First-principles data

spinel cobalt(II,III) oxide
functional: DFT (PBEsol)
computed ε(lowest unoccupied) − ε(highest occupied): 0.147 eV

tellurium dioxide (TeO$_{2}$) (P4$_{3}$2$_{1}$2), (001) surface plane, 7.4 Å film
functional: PBE+D3
valence band maximum below the vacuum level: 6.17 eV

Li$_{2}$Sb$_{2}$Se$_{3}$S (Pm)
functional: DFT (PBE)
atomic volume: 24.2 Å^3/atom

GaAlInN3 (P3m1), C substituting for N (next to 3 Ga and 3 In), 16.7% C
functional: DFT (PBE)
remark: doubtful
total magnetic moment per cell: 0.205 Bohr magnetons
maximum spin magnetic moment on a single atom: 0.056 Bohr magnetons

2H-molybdenum ditelluride (P6$_{3}$/mmc), neutral tellurium-on-molybdenum antisite (TeMo), 24-atom cell
functional: rev-vdW-DF2
mean outward relaxation of the nearest neighbours around the defect: 0.273 Å
largest displacement magnitude among host-lattice atoms: 0.618 Å

rock salt lead telluride, (001) surface plane, 9.7 Å film
functional: r2SCAN meta-GGA
valence band maximum below the vacuum level: 4.72 eV
measured: PbTe (Fm-3m): ionisation energy 5 eV (photoemission threshold)

InGa$_{2}$Sb$_{3}$ (I$\bar{4}$m2), (100) surface plane, 6.6 Å film
functional: DFT (PBEsol)
surface energy: 0.54 J/m²

Pt$_{2}$Pd$_{2}$Se$_{4}$TeS$_{3}$, 2D form
functional: DFT (PBE)
remark: doubtful
valence band maximum below the vacuum level: 5.44 eV